Computed values

formula, symmetry, system, theory, remark, ⁴⁷Ti quadrupolar coupling constant [MHz]
rutile TiO2, P42/mnm, "W on Ti's site, charge +1, spin 1/2, about D2h symmetry, nucleus: Ti with 6 O at 1.93 to 1.99 Å, 2.98 Å from the atom with the most spin, mean of 2 alike", PBEsol on HSE06 geometries, not checked against measurements, -10.3